Computed values

We ran r²SCAN on the (100) surface of CaNi2O5 in Pmmn (8.9 Å film) and found that its calculated electronic band gap is 0.24 eV.
We ran HSE03 on Ni_Rh in Ga5RhSc in P4/mmm (1/4 substitution) and found that its DOS near EF (about ±0.4 eV) is 0.260 states/eV per atom.
We ran r²SCAN on Sc8C4N in R-3m and found that its formation energy per atom is -0.85 eV atom⁻¹.
When a sheet of SbSeCl in C2/m (2 layers) is calculated with PET-MAD-S 1.6+D3(BJ) (machine-learned potential), the cleavage energy Ecl is 0.30 J/m^2.